Simulation summary

crystal; space group; case; method; remark; result
Sc3In2AlN6; Amm2; -; r²SCAN; -; "lattice constant a 4.508 Å; b 4.513 Å; c-axis lattice parameter 13.45 Å"
CaCuSb; P63/mmc; neutral antimony vacancy defect, 24-atom cell; r²SCAN; doubtful: the average over energy may be far from the value at the Fermi level itself, and can even change the other way; average DOS within approximately ±0.4 eV of the Fermi level 0.171 states/eV per atom
In3Ga3Al2Sb8; Cm; Pb substituting for Ga (site 1 of 3), 1 in 9; GGA-PBEsol; doubtful; substitution energy E_sub 0.79 eV
tetragonal SrCuO2; -; nitrogen atom occupying an oxygen lattice site, 1 in 16; r2SCAN+rVV10; -; average DOS within approximately ±0.4 eV of the Fermi level 0.300 states/eV per atom
(010) CaAu3Sn3 surface; P21/m; 9.4 Å film; LDA; -; work function Φ 4.28 eV
(110) ZrAg4 surface; I4/m; 13.9 Å film; HSE; -; average DOS within approximately ±0.2 eV of the Fermi level 0.303 states/eV per atom
PdNi4Cu4; I4/mmm; (110) surface, 10.7 Å film; HISS; -; computed band gap 0.00 eV
Hf6VSb2; P31m; -; GGA-PBEsol; -; average DOS within approximately ±0.4 eV of the Fermi level 0.772 states/eV per atom